DFT results

compound; symmetry; case; method; remark; result
rhombohedral Ba2S6ScTa; R-3; (11-20) facet, 10.6 Å slab; PET-OMAD-S (machine-learned potential); -; surface energy σ 0.53 J/m²
SnGe3; R3m; (11-20) surface, 8.3 Å film, hydrogen-capped; PBEsol; -; "distance between the slab's top and bottom atomic planes, not counting H 6.417 Å; shortest distance between non-H atoms 2.446 Å"
trigonal ordered ZnSe0.5Te0.5; P3m1; (11-20) facet, 4.1 Å slab; LDA; -; surface energy σ 0.34 J/m²
Na3As-type Rb3As; P63/mmc; (0001) surface, 21.8 Å film; WC; doubtful: it includes the strain energy of another functional's geometry; surface energy σ 0.29 J/m²